According to GGA-PBE, Ti2NiRuSb2 (I-42d) has a formation energy of -0.60 eV/atom.
At the r²SCAN level, orthorhombic GdIr4Be (Cmmm) shows a density of 16.56 g/cm³, an energy above competing phases of 41 meV/atom, a cohesive energy of 6.62 eV/atom and a states at Fermi level of 0.61 per eV per atom.
According to r²SCAN, trigonal ZrCu2P2 (P-3m1) has a density of 6.04 g/cm³, an energy above competing phases of -79 meV/atom, a cohesive energy of 4.83 eV/atom and a states at Fermi level of 0.11 per eV per atom.
According to GGA-PBE, tetragonal Cs5GdS4 (I-4) has a volume of 45.6 Å³/atom.
At the HSE06 level, tetragonal KPb3BiO5 (P4/nmm) shows a computed least direct gap of 1.68 eV.
According to GGA-PBE, rhombohedral Ca2Pt3O8 (R-3m) has a density of 7.46 g/cm³ and a cohesive energy of 4.88 eV/atom.
At the HSE06 level, PbC2O4 (P-1) shows a computed least direct gap of 4.18 eV.
According to HSE06, rhombohedral Bi2SeS2 (R3m) has a computed least direct gap of 1.02 eV.
At the GGA-PBE level, Os2VGa (Fm-3m) shows a volume of 13.9 Å³/atom.
According to r²SCAN, rhombohedral Ba2Fe2O3S2 (R-3c) has a largest atomic moment of 3.44 μB, a magnetisation of 0.00 T and a lead of parallel spins over the best other order of -328 meV per magnetic atom.
At the r²SCAN level, orthorhombic ordered Ta0.5Nb0.5N (Imm2) shows a density of 11.59 g/cm³, an energy above competing phases of 20 meV/atom, a cohesive energy of 7.32 eV/atom and a states at Fermi level of 0.06 per eV per atom.
According to r²SCAN, EuTaO3 (Pm-3m) has a density of 9.70 g/cm³, a cohesive energy of 6.81 eV/atom and a states at Fermi level of 0.24 per eV per atom.
According to GGA-PBE, rhombohedral SiBCP (R3m) has a net magnetic moment of 0.00 μB/atom.
According to r²SCAN, cubic CsRb2P (Fm-3m) has a computed band gap of 1.45 eV.
According to r2SCAN+D4, C3S2Cl4 (Pc) has a formation energy of -0.05 eV/atom.
According to r2SCAN+U, monoclinic FeTiO3 (Cc) has a largest altermagnetic splitting of 0.07 eV, a mean altermagnetic splitting of 0.019 eV and a lead of the best altermagnetic order over the best other of 1.5 meV per magnetic atom.
At the r2SCAN+rVV10 level, rhombohedral Ca4FeO5 (R-3m) (remark: the magnetic order is undecided) shows a net magnetic moment of 0.40 μB/atom.
According to HSE06, hexagonal Rb2Nb3Re3Te6 (P-6) has a computed least direct gap of 1.17 eV.
At the r²SCAN level, orthorhombic W2Mn3B5 (Amm2) shows a formation energy of -0.42 eV/atom.
At the r²SCAN level, orthorhombic YCrB4 (Pbam) shows a formation energy of -0.70 eV/atom.
At the r²SCAN level, rhombohedral Ba4Nb2WO12 (R3m) shows a shear modulus of 62 GPa and a Young's modulus of 158 GPa.
According to r2SCAN+rVV10, ZnAlSbTe (R3m) has a formation energy of -0.38 eV/atom.
According to r2SCAN+rVV10, triclinic CsSnAsSe4 (P-1) has a density of 4.72 g/cm³ and a cohesive energy of 3.13 eV/atom.
According to GGA-PBE, rhombohedral RuIr2B2 (R3m) has a formation energy of -0.20 eV/atom.
At the r²SCAN level, triclinic CsTlSn2Te6 (P1) (temperature: 200) shows a lattice thermal conductivity in its best direction at 200 K by the Boltzmann equation in r2SCAN of 0.24 W/(m K), a mean lattice thermal conductivity with one isotope of each element at 200 K by the Boltzmann equation in r2SCAN of 0.21 W/(m K), a share of the heat-carrying phonons' scattering that is by four-phonon collisions at 200 K by the Boltzmann equation in r2SCAN of 19 %, a free path beyond which half of the heat is carried at 200 K by the Boltzmann equation in r2SCAN of 8.1 nm, a lattice thermal conductivity along a at 200 K by the Boltzmann equation in r2SCAN of 0.17 W/(m K) and a lattice thermal conductivity along b at 200 K by the Boltzmann equation in r2SCAN of 0.20 W/(m K).
At the r²SCAN level, monoclinic Y11Mg2Ni6 (Cm) shows a net magnetic moment of 0.00 μB/atom.
At the r2SCAN+U level, MnSO4 (I-42m) shows a formation energy of -1.79 eV/atom. Experimentally, MnSO4 (Cmcm) has a formation enthalpy of -1063 kJ/mol (298 K).
According to GGA-PBE, cubic Ti2Si (Fm-3m) has a net magnetic moment of 0.14 μB/atom.
According to r²SCAN, LiThON (R-3m) has a volume of 13.8 Å³/atom.
At the r2SCAN+U level, trigonal KPdCrF6 (P-31c) (remark: the magnetic order is undecided) shows a net magnetic moment of 0.11 μB/atom.
According to r2SCAN+rVV10, monoclinic Ga2SO2F4(SO4)2 (Cm) has a bulk modulus of 36 GPa.
At the HSE06 level, monoclinic Sr3Lu4O9 (C2/m) shows a computed band gap of 4.81 eV.